NpAsS (100) (space group P4/nmm) (5.7 Å thick layer) was studied in PBEsol, where its surface energy γ equals 1.36 J/m^2. The (001) surface of Tl2HgSiTe4 (space group I-42m) (7.0 Å film) was studied in HSE06, where its computed VBM–CBM gap equals 0.00 eV. A neutral As vacancy (4-fold site) in AlB3P2As2 (space group P3m1) (32-atom cell, from the pure elements) was studied in PBEsol, where its E_f equals -0.28 eV. Nickel incorporated on the aluminum sublattice (NiAl) in pseudobrookite-type aluminium titanate (1 of 12 replaced) was studied in PBE0, where its computed largest E_g near the Fermi energy equals 2.761 eV, its computed E_gap (HOMO-LUMO) equals 2.761 eV, its total spin moment m_s of the cell equals 1 μB and its maximum spin magnetic moment on a single atom equals 0.908 μB. The (311) surface of WRh3 (space group Pm-3m) (10.4 Å film) was studied in PBEsol, where its surface energy γ equals 3.08 J/m^2. Within PBEsol, copper incorporated on the ruthenium sublattice (Cu(Ru)) in VRuCoSi3 (space group R3m) (1 of 4 replaced) is found to have a near-Fermi-level density of states (DOS, window half-width ≈ 0.4 eV) of 0.593 states/eV per atom. Within r2SCAN, Sn5HgSe6 (space group C2/m) is found to have a near-Fermi-level density of states (DOS, window half-width ≈ 0.4 eV) of 0.264 states/eV per atom. A 2D form of BaPb2C2O6F2 (space group R-3m) (1 layer thick) was studied in SevenNet-l3i5 (machine-learned potential) (remark: doubtful: it includes the strain energy of another functional's geometry), where its E_form equals -1.98 eV per atom.